{"compound": "silicon diffusion from below toward the Nb(110) surface", "system": "1.6 Si per nm², outward diffusion, most stable site at 2.15–4.3 Å depth to most stable site on the surface", "method": "RPBE on rescaled rev-vdW-DF2 geometries", "remark": "not checked against measurements; metastable, as a structure with a displaced host atom lies lower; a lower route may have been missed; the saddle leads to a state with a displaced host atom; not the effective barrier, as the route passes a lower minimum that would trap the atom", "energy of the saddle point relative to the starting site (without zero-point energy) [eV]": 1.17}
{"compound": "silicon in-diffusion at Pd(111)", "system": "Si at 1.7 atoms/nm², initial state the most stable surface site, final state the most stable site 2.15–4.3 Å beneath the surface", "method": "r²SCAN+rVV10 on rescaled rev-vdW-DF2 geometries", "remark": "not checked against measurements; the saddle leads to a state with a displaced host atom; not the effective barrier, as the route passes a lower minimum that would trap the atom", "energy of the saddle point relative to the starting site (without zero-point energy) [eV]": 0.95}
{"compound": "inward migration of N at the C54-TiSi2(111) surface with Si termination", "system": "axes a < b < c, 1.5 N atoms/nm², from its most stable site up to 2.15 Å deep to that 2.15 to 4.3 Å deep", "method": "rev-vdW-DF2", "remark": "not checked against measurements; the clean surface is partly reconstructed; not the effective barrier, as the route passes a lower minimum that would trap the atom", "energy of the saddle point relative to the starting site (without zero-point energy) [eV]": 1.30}
{"compound": "inward diffusion of H at the TiN(100) surface", "system": "H coverage 9.8 nm⁻² (7 per cell), least strongly bound atom, lowest-energy subsurface site at depth ≤ 2.15 Å → lowest-energy site at depth 2.15–4.3 Å, others stay on the surface", "method": "RPBE on rescaled rev-vdW-DF2 geometries", "remark": "not checked against measurements; metastable, as a structure with two adatoms bonded lies lower; not the effective barrier, as the route passes a lower minimum that would trap the atom", "energy of the saddle point relative to the starting site (without zero-point energy) [eV]": 1.52}
{"compound": "inward H diffusion at stepped Ru(10-15)", "system": "hydrogen at 1.0 atoms per nm², moving from its lowest energy minimum at depths up to 2.15 Å to its lowest at depths of 2.15 to 4.3 Å", "method": "RPBE on rescaled rev-vdW-DF2 geometries", "remark": "not checked against measurements; not the effective barrier, as the route passes a lower minimum that would trap the atom", "energy of the saddle point relative to the starting site (without zero-point energy) [eV]": 0.52}
{"compound": "F migration toward the Al/Co-terminated (110) face of CoAl from just beneath it", "system": "the most weakly bound atom of an adsorbed layer of 10.3 F atoms/nm² (7 per cell), with the others left on the surface, from its most stable site 2.15 to 4.3 Å deep to that on the surface", "method": "rev-vdW-DF2", "remark": "not checked against measurements; the saddle leads to a state with another adatom moved; not the effective barrier, as the route passes a lower minimum that would trap the atom", "energy of the saddle point relative to the starting site (without zero-point energy) [eV]": 0.04}
{"compound": "inward oxygen diffusion at Mo3Si(110) (Si-terminated)", "system": "O coverage 10.3 nm⁻² (7 per cell), least strongly bound atom, lowest-energy subsurface site at depth ≤ 2.15 Å → lowest-energy site at depth 2.15–4.3 Å, others stay on the surface", "method": "r²SCAN+rVV10 on rescaled rev-vdW-DF2 geometries", "remark": "not checked against measurements; metastable, as a structure with another adatom moved lies over 1 eV lower; not the effective barrier, as the route passes a lower minimum that would trap the atom", "energy of the saddle point relative to the starting site (without zero-point energy) [eV]": 1.37}
{"compound": "inward diffusion of F at the stepped Rh(211) surface", "system": "the most weakly bound atom of an adsorbed layer of 5.6 F atoms/nm² (4 per cell), with the others left on the surface, from its most stable site up to 2.15 Å deep to that 2.15 to 4.3 Å deep", "method": "BEEF-vdW on rescaled rev-vdW-DF2 geometries", "remark": "not checked against measurements; metastable, as a structure with a displaced host atom lies lower; the saddle leads to a state with a displaced host atom; not the effective barrier, as the route passes a lower minimum that would trap the atom", "energy of the saddle point relative to the starting site (without zero-point energy) [eV]": 0.52}
{"compound": "P diffusion into the Ni/Si-terminated NiSi(111) surface", "system": "cell convention b < a < c, P, 1.3 nm⁻², most stable site with depth d ≤ 2.15 Å → most stable site with 2.15 Å ≤ d ≤ 4.3 Å", "method": "BEEF-vdW on rescaled rev-vdW-DF2 geometries", "remark": "not checked against measurements; metastable, as a structure with a displaced host atom lies over 1 eV lower; the saddle leads to a state with a displaced host atom; not the effective barrier, as the route passes a lower minimum that would trap the atom", "energy of the saddle point relative to the starting site (without zero-point energy) [eV]": 1.06}
{"compound": "out-diffusion of O at the δ-Ni2Si(100) surface terminated by Ni", "system": "b < a < c setting, 1.9 O/nm², from the most stable site 2.15–4.3 Å deep to the most stable site within 2.15 Å of the surface", "method": "RPBE on rescaled rev-vdW-DF2 geometries", "remark": "not checked against measurements; a lower route may have been missed; not the effective barrier, as the route passes a lower minimum that would trap the atom", "energy of the saddle point relative to the starting site (without zero-point energy) [eV]": 1.03}
{"compound": "fluorine diffusion from below toward the Ir(111) surface", "system": "the most weakly bound atom of an adsorbed layer of 5.2 F atoms/nm² (3 per cell), with the others left on the surface, from its most stable site 2.15 to 4.3 Å deep to that on the surface", "method": "RPBE on rescaled rev-vdW-DF2 geometries", "remark": "not checked against measurements; metastable, as a structure with a displaced host atom lies over 1 eV lower; the saddle leads to a state with a displaced host atom; the saddle leads to a state with another adatom moved; not the effective barrier, as the route passes a lower minimum that would trap the atom", "energy of the saddle point relative to the starting site (without zero-point energy) [eV]": 0.05}
{"compound": "outward migration of oxygen at the aluminum-terminated θ-CuAl2(001) surface", "system": "initial state: most stable site 2.15–5 Å deep, final state: most stable subsurface site down to 2.15 Å, moving atom: the most weakly adsorbed of 4 O per cell (5.5 nm⁻²), others remain adsorbed", "method": "RPBE on rescaled rev-vdW-DF2 geometries", "remark": "not checked against measurements; not the effective barrier, as the route passes a lower minimum that would trap the atom", "energy of the saddle point relative to the starting site (without zero-point energy) [eV]": 1.28}